Calculated properties

Calculations on VOF (vanadium(III) oxyfluoride) (P2_1) with r2SCAN+U (remark: without LO-TO splitting) yield a highest optical phonon frequency at Γ of 712 1/cm.